Simulation summary

When monoclinic (P21/c) ZrO2 with Y on 6.25% of the cation sites and compensating vacancies on 1.56% of the O sites (clamped to the polar phase's (001) plane at -2% biaxial strain, in its own lowest orientation, one quasi-random Zr30Y2O63 cell) is calculated with r2SCAN meta-GGA (remark: not checked against measurements), the direction-averaged clamped-strain static permittivity is 18.7, the static ε^S_33 in the film frame, long axis along the normal and twofold axis in the plane is 16.3, the mean electronic dielectric constant is 4.78, the smallest principal value of ε_r^S (static) is 16.0, the middle principal static relative permittivity at fixed strain is 19.7 and the maximum principal value of the clamped static dielectric tensor (constant strain) is 20.5.
When rutile-phase TiO₂ doped substitutionally with 1 Dy in place of Ti and interstitially with 1 H per 8 formula units (lowest arrangement found, stress-free, space group P1, the ideal rutile cell's axes a ≤ b, single domain at 0 K and fixed strain) is calculated with r²SCAN+rVV10 with PBEsol's Born charges and ε∞ (remark: this method missed its lab check; the cell is polar, so this may be a frozen ferroelectric's response; undoped rutile TiO2 comes out much too soft), the orientationally averaged static dielectric constant is 66.9, the static dielectric constant along a is 62.3, the static permittivity ε_b is 66.9 and the static relative permittivity along the c axis is 71.5.
We ran r2SCAN meta-GGA on monoclinic (P21/c) HfO2 with Sc on 9.38% of the cation sites and P on 9.38% of the cation sites (stress-free, one quasi-random Hf26Sc3P3O64 cell) and found that its direction-averaged clamped-strain static permittivity is 17.3, its smallest principal value of ε_r^S (static) is 15.3, its middle principal static relative permittivity at fixed strain is 16.4 and its maximum principal value of the clamped static dielectric tensor (constant strain) is 20.1.
We ran r2SCAN meta-GGA on monoclinic (P21/c) HfO2 with La on 3.12% of the cation sites, Al on 3.12% of the cation sites and compensating vacancies on 1.56% of the O sites (stress-free, one quasi-random Hf30LaAlO63 cell) and found that its direction-averaged clamped-strain static permittivity is 18.5, its smallest principal value of ε_r^S (static) is 15.6, its middle principal static relative permittivity at fixed strain is 19.5 and its maximum principal value of the clamped static dielectric tensor (constant strain) is 20.2.
When monoclinic ZrO₂, space group P21/c, with Ce substituted on 6.25% of the cation sublattice (clamped to the polar phase's (001) plane at +1% biaxial strain, in its own lowest orientation, one quasi-random Zr30Ce2O64 cell) is calculated with DFT (PBEsol) (remark: not checked against measurements), the direction-averaged clamped-strain static permittivity is 22.3, the static ε^S_33 in the film frame, long axis along the normal and twofold axis in the plane is 18.4, the mean electronic dielectric constant is 5.48, the smallest principal value of ε_r^S (static) is 18.2, the middle principal static relative permittivity at fixed strain is 23.9 and the maximum principal value of the clamped static dielectric tensor (constant strain) is 24.9.
When anatase-type TiO₂ containing 2 oxygen vacancies and 4 Ti-site Sc for every 8 formula units (lowest arrangement found, stress-free, space group C2/m, the ideal anatase cell's axes a ≤ b, single domain at 0 K and fixed strain) is calculated with DFT (PBEsol) (remark: the same calculation in r2SCAN+rVV10 missed its lab check; the anatase cell is partly reconstructed), the orientationally averaged static dielectric constant is 16.1, the static dielectric constant along a is 13.7, the static permittivity ε_b is 16.8 and the static relative permittivity along the c axis is 18.0.
We ran DFT (PBEsol) on rutile-structured TiO₂ ((001) film strained 50% of the way to the lattice of WO2, space group I-4, the ideal rutile cell's axes a ≤ b, single domain at 0 K and fixed strain) (remark: the same calculation in r2SCAN+rVV10 missed its lab check; undoped rutile TiO2 comes out much too soft) and found that its orientationally averaged static dielectric constant is 126, its out-of-plane static dielectric constant is 193, its static dielectric constant along a is 92.4, its static permittivity ε_b is 92.4 and its static relative permittivity along the c axis is 193.
When ZrO₂ (tetragonal, P42/nmc) with [La] = 12.5% of cation sites, compensating [V_O] = 3.12% of O sites and the dopants filling consecutive cation planes normal to the FE-phase b axis one by one (stress-free, Zr28La4O62 cell) is calculated with r²SCAN+rVV10 (remark: this method missed its lab check; the tetragonal cell is distorted, and is tetragonal only on average), the direction-averaged clamped-strain static permittivity is 28.4, the smallest principal value of ε_r^S (static) is 23.9, the middle principal static relative permittivity at fixed strain is 29.0 and the maximum principal value of the clamped static dielectric tensor (constant strain) is 32.3.
When Pca2₁ HfO₂ with 6.25% Mg on cation sites, compensated by vacancies on 3.12% of O sites (stress-free, one quasi-random Hf30Mg2O62 cell) is calculated with HSE06 hybrid DFT, the direction-averaged clamped-strain static permittivity is 20.4, the ε_aa(0) at fixed strain, a being the long axis is 18.0, the clamped static relative permittivity along b is 21.2 and the static dielectric constant along the polar c axis at fixed strain is 22.0.
When (N, F) co-doped anatase TiO₂ (1 N_O + 1 F_O in 8 f.u.) (lowest arrangement found, stress-free, space group Cmm2, the ideal anatase cell's axes a ≤ b, single domain at 0 K and fixed strain) is calculated with DFT (PBEsol) (remark: the same calculation in r2SCAN+rVV10 missed its lab check), the orientationally averaged static dielectric constant is 51.8, the static dielectric constant along a is 58.1, the static permittivity ε_b is 69.8 and the static relative permittivity along the c axis is 27.6.
When monoclinic (P21/c) HfO2 with Pb on 6.25% of the cation sites and compensating vacancies on 3.12% of the O sites (stress-free, one quasi-random Hf30Pb2O62 cell) is calculated with HSE06 hybrid DFT, the direction-averaged clamped-strain static permittivity is 18.3, the smallest principal value of ε_r^S (static) is 16.0, the middle principal static relative permittivity at fixed strain is 18.7 and the maximum principal value of the clamped static dielectric tensor (constant strain) is 20.1.
When tetragonal (P42/nmc) ZrO2 with La on 6.25% of the cation sites and W on 3.12% of the cation sites (stress-free, one quasi-random Zr29La2WO64 cell) is calculated with HSE06 hybrid DFT (remark: the same calculation in r2SCAN+rVV10 missed its lab check), the direction-averaged clamped-strain static permittivity is 44.4, the smallest principal value of ε_r^S (static) is 21.0, the middle principal static relative permittivity at fixed strain is 53.6 and the maximum principal value of the clamped static dielectric tensor (constant strain) is 58.5.
We ran r²SCAN+rVV10 with PBEsol's Born charges and ε∞ on KTaO₃ with the perovskite structure ((001) film at -2% biaxial strain, space group P4mm, pseudocubic axes a ≤ b, single domain at 0 K and fixed strain) (remark: this method missed its lab check; the cell is polar, so this may be a frozen ferroelectric's response; the soft mode is very sensitive to the pseudopotentials) and found that its orientationally averaged static dielectric constant is 40.9, its out-of-plane static dielectric constant is 30.8, its static dielectric constant along a is 45.9, its static permittivity ε_b is 45.9 and its static relative permittivity along the c axis is 30.8.
When Pca2₁ HfO₂ with 12.5% Te on the cation sites (stress-free, one quasi-random Hf28Te4O64 cell) is calculated with DFT-LDA, the direction-averaged clamped-strain static permittivity is 24.9, the ε_aa(0) at fixed strain, a being the long axis is 24.8, the clamped static relative permittivity along b is 26.9 and the static dielectric constant along the polar c axis at fixed strain is 23.0.
We ran DFT-LDA on HfO₂:Sc (18.8 cat%) in the monoclinic P21/c phase with compensating V_O on 4.69% of sites (stress-free, one quasi-random Hf26Sc6O61 cell) and found that its direction-averaged clamped-strain static permittivity is 16.6, its smallest principal value of ε_r^S (static) is 14.3, its middle principal static relative permittivity at fixed strain is 17.0 and its maximum principal value of the clamped static dielectric tensor (constant strain) is 18.4.
We ran DFT-LDA on Si-substituted ZrO₂ with the tetragonal P42/nmc structure and an Si cation fraction of 6.25% (clamped to the polar phase's (111) plane at +3% biaxial strain, in its own lowest orientation, one quasi-random Zr30Si2O64 cell) (remark: the same calculation in r2SCAN+rVV10 missed its lab check; the tetragonal cell is distorted, and is tetragonal only on average) and found that its direction-averaged clamped-strain static permittivity is 28.8, its out-of-plane static permittivity at fixed strain, fourfold axis about 55° from the film normal is 22.6, its smallest principal value of ε_r^S (static) is 21.1, its middle principal static relative permittivity at fixed strain is 27.2 and its maximum principal value of the clamped static dielectric tensor (constant strain) is 38.2.